Computed values

At the r2SCAN+rVV10 level, the reaction [C4H9S]* + HfCl4 → Cl* + [C4H9S]HfCl3* at a full inhibitor layer of butanethiol (bound by BuSH → C4H9S* + H*; 4.4 per nm²) on NiSi(010) (bare, space group Pnma, shortest axis b) (1.13 nm² of surface per supercell) (remark: the slab has a lower form) shows a Bader charge of the reacting Ni atom at the transition state of -0.42 e, a Bader charge of the reacting S atom at the transition state of -0.55 e, a Bader charge of the reacting Hf atom at the transition state of 2.40 e and a Bader charge of the reacting Cl atom at the transition state of -0.62 e.

At the r2SCAN+rVV10 level, the reaction HfCl4 → HfCl3* + Cl* at a full inhibitor layer of aniline (bound by aniline → C6H6N* + ½ H2; 4.3 per nm²), less one molecule per cell, on clean NiAl(110) surface (0.92 nm² of surface per supercell) shows a Bader charge of the reacting Ni atom at the transition state of -1.62 e, a Bader charge of the reacting Hf atom at the transition state of 2.26 e and a Bader charge of the reacting Cl atom at the transition state of -0.79 e.

According to r2SCAN+rVV10, the etch step CHF3(g) → CHF2 (near the surface, with no covalent bond to it) + F (on 1 Ni) (CHF3 breaking its C-F bond) on clean NiO(100) surface (periodic surface cell, 1.38 nm² in area) (remark: its electronic state is in doubt; no Hubbard U) has a Bader charge of the reacting Ni atom at the transition state of 1.35 e, a Bader charge of the reacting O atom at the transition state of -1.23 e, a Bader charge of the reacting C atom at the transition state of 1.37 e and a Bader charge of the reacting F atom at the transition state of -0.73 e.